Simulation summary

Na₃Nd₂YTe₆ (space group C2/m); r²SCAN+rVV10 shifted to the HSE06 gap; refractive index at long wavelengths 2.63; electronic permittivity 6.92; refractive index at 589 nm 3.00; birefringence at long wavelengths 0.168; birefringence at 589 nm 0.313; onset of direct absorption at 1 per μm 2.73 eV
Na₃TlRh₂O₆ (space group C2/m); r²SCAN shifted to the HSE06 gap; refractive index at long wavelengths 2.33; electronic permittivity 5.41; refractive index at 589 nm 2.48; birefringence at long wavelengths 0.388; birefringence at 589 nm 0.503; Abbe number 9.9